PBE0-D3(BJ) predicts that the gas-phase reaction ScCl2(SMe) → ScCl2 + SMe has a Sc-S bond distance to the departing ligand in the reactant complex of 2.347 Å, a total WMBO to the leaving ligand of 1.06, a relaxed force constant of the bond that breaks of 195 N/m, a net Bader charge on the leaving group in the reactant of -0.56 e and a D$_e$ to unrelaxed fragments of 363 kJ/mol.
PBE0-D3(BJ) predicts that the gas-phase reaction ScCl3(SMe2) → ScCl3 + Me2S has a Sc-S bond distance to the departing ligand in the reactant complex of 2.612 Å, a total WMBO to the leaving ligand of 0.47, a relaxed force constant of the bond that breaks of 81 N/m, a net Bader charge on the leaving group in the reactant of 0.12 e and a D$_e$ to unrelaxed fragments of 145 kJ/mol.